hexagonal GeO2, substitutional Au impurity at the Ge site by r2SCAN with HSE06 band edges (remark: not converged with the cell's size; spin-orbit coupling matters here, and is left out; less sure for a partly filled d or f shell; an unsure finite-size correction; a charge may not be stable; the host's gap may be too narrow) → transition level above valence band (+3/+2) 1.23 eV, transition level below conduction band (+3/+2) 4.26 eV